First-principles data

| compound | space group | system | method | remark | result |
|---|---|---|---|---|---|
| GeSi3O8 | C2 | at 8 GPa | PBEsol | without LO-TO splitting | highest zone-center phonon frequency 1108 cm-1 |
| BaSrZr2O6 | Pmm2, no. 25 | - | HSE06@PBE | - | calculated band gap 5.1 eV |